Calculated properties

* BaCaSr2Au8 (C2/m): BEEF-vdW (remark: doubtful: it includes the strain energy of another functional's geometry) enthalpy of mixing ΔH_mix from the Immm end members BaSrAu4 and CaSrAu4 8.082 meV atom⁻¹
* cubic ZrRuTe (zirconium ruthenium telluride) (F-43m, cubic), +0.8% axial strain in the [111] direction: PET-OMat-S (machine-learned potential) atomic volume 21 Å^3/atom
* orthorhombic ordered Ge0.5Si2.5C (Amm2, orthorhombic), at 1.5 GPa: TPSS atomic volume 15 Å^3/atom
* tetragonal ordered K0.5Cs0.5AlSi (P4mm, tetragonal): DFT (LDA) heat of formation -0.1 eV per atom